DFT results

Within r2SCAN+rVV10, one potassium atom on free-standing graphene with a six-atom hole (one ring) whose 6 rim atoms each carry one hydrogen atom (at the transition state for passing through) (remark: the spin state depends on the k-mesh) is found to have a Hirshfeld moment on K of 0.01 μB and a spin moment of the whole cell (N↑ − N↓) of 0.65 μB. Within r2SCAN+rVV10, single potassium adatom on suspended monolayer GaSe without defects (at the transition state for passing through) (remark: the spin state depends on the k-mesh) is found to have a Hirshfeld moment on K of 0.00 μB and a spin moment of the whole cell (N↑ − N↓) of 1 μB.